First-principles data

O vacancy with 2 N in place of 2 O beside it near the interface of Al2O3 on Si(001), 0.2 Å into the amorphous Al2O3 from interface 1, the upper (001) face of Si against Al2O3
functional: HSE
remark: one site in one model; a metastable level; its rebonding leaves an atom further out short of a bond; its depth differs with its charge; this method missed its lab check
E_t − E_v (+1/0), Si: 0.41 eV
E_t − E_v (0/-1), Si: 0.45 eV